DFT results

Cu₃Co₂Ni₃ (P4̄m2) | DFT-PBEsol | volume 10.8 Å³/atom
CaMg₉Co₂ (P6/mmm) | DFT (LDA) | density of states within about 0.4 eV of the Fermi level 0.705 states/eV per atom
Li₂ZnSnS₄ (I4̄) | MACE-MPA-0 (machine-learned potential) | elastic constant C44 31.23 GPa | Poisson's ratio (Hill average) 0.275 | longitudinal speed of sound in a polycrystal 4.549 km/s | transverse speed of sound in a polycrystal 2.533 km/s | elastic Debye temperature 300.5 K
BaPbSn2O6 (P4/mmm) | DFT-r2SCAN | density 8.119 g/cm³ | mean distance to the nearest neighbour 2.223 Å | lattice constant a 5.809 Å | lattice constant c 4.109 Å | mean distance from the Pb site to its 12 nearest neighbours 2.900 Å
Y₃AlN₄ (I4/mmm), Immm order with 50% unlike pairs | DFT-PBEsol | energy relative to the Cmmm order 18.95 meV/atom
MgZnSi₂O₆ (R3) | MACE-MPA-0 (machine-learned potential) | bulk modulus 179 GPa
ZrTi3O8 (Cmmm) | rigid-ion Morse (force field) | volume 11.0 Å³/atom
Rb₂Ni₃S₄ (Fmmm), -1.5% uniaxial strain along [010] | vdW-DF-cx (remark: doubtful) | hole mass (harmonic mean over directions) 2.068 m_e
Pt₂GeSi (Pmc2₁), +1.5% uniaxial strain along [010], other dimensions held | DFT (LDA) | mean distance to the nearest neighbour 2.435 Å | shortest distance from Si to its first shell of neighbours 2.400 Å | longest distance from Si to its first shell of neighbours 2.950 Å
RuNiPd (Fmm2) | DFT-PBE | density of states within about 0.2 eV of the Fermi level 1.696 states/eV per atom | mean Fermi velocity 2.838 10⁵ m/s | spin polarisation near the Fermi level -12.09 % | largest spin moment on one atom 0.416 μB
Al5P2As3 (R3m), -0.5% biaxial strain in the (0001) plane | PBE+D3(BJ) | mean electron effective mass 0.34 m_e
Y₂In₃AlN₆ (Cm) | DFT-HSE06 | computed smallest direct gap 1.583 eV
NiAs-type TiSb (P6₃/mmc), started as P63/mmc | DFT (LDA) | density of states within about 0.2 eV of the Fermi level 0.925 states/eV per atom | mean Fermi velocity 2.397 10⁵ m/s
K2MgHfO4 (C2/m), +1% uniaxial strain along [001] | DFT-PBEsol | lattice constant a 12.21 Å | lattice constant b 3.187 Å | lattice constant c 5.588 Å | density 5.327 g/cm³ | mean distance to the nearest neighbour 2.243 Å | shortest distance from K to its first shell of neighbours 2.663 Å
Ge₂SSe, 2D form, +1.5% biaxial strain in its plane | DFT-HSE06 | ionization energy 4.81 eV
TaWMo3N5 (P3m1) | DFT (LDA) | formation energy -0.87 eV/atom
Li₂Fe₃TeO₈ (P6₃mc), at 4.5 GPa | DFT-PBE | change in volume -4.486 %
Mo | DFT (LDA) | density 10.54 g/cm³ | mean distance to the nearest neighbour 2.698 Å | lattice constant a 3.116 Å | mean distance from the Mo site to its 8 nearest neighbours 2.698 Å; vs measured: density = 10.2 g/cm³ (bcc, 298 K), a = 3.14 Å (bcc, 293 K)
Si₅Ge₃ (P4̄3m), at 0.5 GPa | PBE+D2 | volume 20.5 Å³/atom
InTaSe₄ (P2/m) | PBE+D3(BJ) | volume 24.1 Å³/atom
YFeSi₂O₇ (C2) | DFT-r2SCAN | net magnetic moment 0.00 μB/atom
HfSeTe, 2D form, +1.5% biaxial strain in its plane | DFT-r2SCAN (remark: doubtful) | ionization energy 5.15 eV
Cu₃GaN (Pm3̄m) | DFT-PBE | volume 12.7 Å³/atom
Cd₂NF (R3̄m), +1.5% uniaxial strain along [0001] | PET-OMat-S (machine-learned potential) | volume 15.4 Å³/atom